Within r2SCAN on r2SCAN+rVV10 geometries, a surface O atom (bonded to Zr, and to Hf of the adsorbate; accepting an H bond from O; 0.4 Å above the adsorbate-free surface's top heavy atom) beside the adsorbed product of the step O-H* + Hf(NEtMe)4 → O-Hf(NEtMe)3* + HNEtMe on hydroxylated monoclinic ZrO2(-111), with 4.5 bridging OH per nm² (coverage 0.75 per nm²) (remark: the product may have lower forms) is found to have a Bader charge of O (ground state) of -1.23 e and a Bader charge of O (with the core hole, counting its charge) of -0.75 e. Within r²SCAN, an O atom (bonded to 3 Ga; 3.99 Å from the defect) at an O vacancy holding one H (charge -1; as H on metal; the missing O was bonded to 1 In, 2 Ga and 1 Zn; nearest metals Ga at 1.9 Å, Ga at 2.2 Å, In at 2.3 Å, Ga at 2.9 Å and Zn at 3.0 Å) in InGaZnO4 in a low-density amorphous state at 4.75 g/cm³ (remark: such values missed their lab check; a learned potential made the glass; metals trap two of the electrons, and in HSE06 such forms are almost never as stable as charge +1) is found to have a quadrupole coupling C_Q of ¹⁷O of 5.13 MHz and a field-gradient asymmetry η of 0.41. The reaction Hf(NEtMe)4 → Hf(NEtMe)3* + NEtMe* (with further changes of bonds; Hf(NEtMe)4 = tetrakis(ethylmethylamido)hafnium) on clean (001) surface of C54-TiSi2 (1.57 nm² cell, gas at 10 Pa) was studied in transition-state theory on r2SCAN+rVV10 (remark: this method missed its lab check on sticking probabilities; includes a rearrangement of the surface; other bonds change too; the saddle may be that of another motion; the slab has a lower form), where its log10 of the prefactor of the reaction from the adsorbed state in s⁻¹ (250 °C) equals 13.6 and its log10 of the rate constant of the reaction from the adsorbed state in s⁻¹ (250 °C) equals 8.8. An O atom (neighbours Zn at 1.95 Å (which has 4 O), Zn at 2.00 Å (4 O), Zn at 2.02 Å (4 O), Zn at 2.12 Å (3 O); 3.7 Å from the defect) at an O vacancy (charge 0; the missing O was bonded to 2 In and 2 Zn; nearest metals In at 1.4 Å, Zn at 2.1 Å, In at 2.7 Å, Zn at 3.2 Å and Zn at 3.3 Å) in non-crystalline In-Zn oxide of metal composition In:Zn = 1:3 was studied in HSE06 on r2SCAN geometries (remark: such values missed their lab check; a learned potential made the glass; includes a lasting rearrangement of the glass), where its quadrupole coupling C_Q of ¹⁷O equals 1.55 MHz and its field-gradient asymmetry η equals 0.88. Within transition-state theory on rev-vdW-DF2//r2SCAN+rVV10, H2O adsorbed on a full inhibitor layer of aniline (bound by aniline → C6H6N* + ½ H2; 2.6 per nm²) on clean Mo(110) (1.54 nm² cell, gas at 10 Pa) (remark: r2SCAN+rVV10 missed its lab check on layers' densities and losses) is found to have a log10 of the equilibrium fractional coverage by the intact molecule, ignoring reactions (250 °C) of -7.8. the H2O2-induced oxidation in water of the Si–Ge linkage in a SiHF2–GeH3 cluster representing SiGe (3 further explicit waters, etchant at 1 mol/L, multistep oxidation) was studied in ωB97M-V/SMD//B3LYP-D4 (remark: this method missed its lab check), where its electronic energy of the reactant complex relative to the separated reactants equals -25.7 kJ/mol, its electronic energy of the first transition state relative to the separated reactants (Si-O forms and H transfer) equals -16.2 kJ/mol, its electronic energy of the intermediate relative to the separated reactants (adduct) equals -22.0 kJ/mol, its electronic energy of the second transition state relative to the separated reactants (Ge-O forms, Si-Ge breaks, O-O breaks and H transfer) equals 8.5 kJ/mol and its electronic energy of the product complex relative to the separated reactants equals -509.8 kJ/mol. Within r2SCAN-D4//ωB97X-D3(BJ), gaseous SbS2 (name: antimony disulfide) (remark: not checked against measurements) is found to have a vertical ionization energy of 9.11 eV, an adiabatic ionization energy (the cation is rearranged) of 7.68 eV, a vertical electron affinity of 3.00 eV, an adiabatic electron affinity of 3.27 eV and an anion vertical detachment energy of 3.31 eV. Within HSE, purple plague (AuAl2) (Fm-3m) (remark: not checked against measurements) is found to have a Fermi surface area summed over both spins of 30.2 Å⁻², a mean Fermi velocity of 13.6 ×10⁵ m/s and a density of states at the Fermi level of 0.267 states/(eV atom).